DFT results

PBEsol run on Fe6Co3Sn7Ge2 (space group P6/mmm, no. 191) finished: heat of formation = -0.10 eV/atom
r2SCAN run on HfPd2Pt6 (space group Immm, no. 71) finished: density ρ = 18.50 g/cc, cohesive energy = 5.95 eV/atom, density of states at the Fermi energy = 0.965 per eV per atom
r2SCAN run on Sr2YSc2O6 (space group I4/mmm, no. 139) finished: bulk modulus = 129 GPa
r2SCAN run on Na7Ir8O24 (space group R3, no. 146) finished: shear modulus G = 31 GPa, modulus of elasticity = 83 GPa